We ran LDA on WCo$_2$Al (P4/mmm, No. 123) (remark: doubtful: it includes the strain energy of another functional's geometry) and found that its energy of formation is -0.37 eV/atom. When RuOs2Pd4 (C2/m) is calculated with PET-MAD-S 1.6 (machine-learned potential), the shear modulus (Hill average) is 98.69 GPa, the Young's modulus (Hill average) is 257.4 GPa, the highest zone-centre vibration of the computed cell is 226.0 cm⁻¹, the energy of mixing from Os3Pd4 and Ru3Pd4 in the C2/m structure is 3.799 meV/atom, the Poisson's ratio (Hill average) is 0.304 and the longitudinal speed of sound in a polycrystal is 4.835 km/s. We ran r2SCAN on Li at the Cu position (Li$_{Cu}$) (site 2 of 2) in Cu$_3$AsSe$_4$ (I$\bar{4}$2m, No. 121) (1-in-12 replacement) and found that its lattice constant a is 5.567 Å, its lattice constant c is 11.12 Å, its mean distance from the doped site to its 4 nearest neighbours is 2.473 Å and its change in volume per atom is 0.569 %. We ran PET-MAD-S 1.6 (machine-learned potential) on the (100) face of Cd$_2$HgS$_2$Te (Imm2, No. 44) (film thickness 12.9 Å) and found that its surface energy is 0.30 J/m2.